Computed values

crystal	symmetry	case	method	remark	D(E) averaged from about 0.4 eV below to about 0.4 eV above EF [states/eV per atom]
Au2In6Sn	P-3m1	-	BEEF-vdW	doubtful	0.334
Ag3In4Sn	P3m1	neutral N interstitial, 32-atom cell	r2SCAN	doubtful	0.354
Sc4Ru7Ge6	Im-3m	Si substituting for Ge, 1 in 12	r2SCAN+SOC	-	0.704
C₃Nb₃TaW₂	P3m1, trigonal	-	r2SCAN	-	0.363
MoSi2-type PdTi₂	I4/mmm, tetragonal	Mo(Ti), site fraction 1/18	HSE12	doubtful: it relaxed to a cell whose proportions differ from the given one's by over 8%	0.436
Ge₄N₃Sc₁₀	I4/mmm, tetragonal	-	r2SCAN	-	0.585
Al₆Ni₅Pt	Cmmm, orthorhombic	v(Ni)⁰ (site 3 of 3), 36-atom supercell	HSE06	-	0.296
Al₃Au₂Hf₃Ir	P31m, trigonal	Ir(Al)⁰, 27-atom supercell	vdW-DF3-opt2	-	0.609